{"compound": "yttrium vanadium iodide (YVI6)", "space_group": "R-3, no. 148", "method": "r2SCAN+rVV10", "D_calc [g/cc]": 5.14, "E_compound − E_competing phases [meV/atom]": 90, "cohesive energy [eV per atom]": 3.32}
{"compound": "sodium zirconium iodide (Na2ZrI6)", "space_group": "Fd-3m, no. 227", "method": "DFT-PBE", "magnetic moment per atom [μB per atom]": 0.00}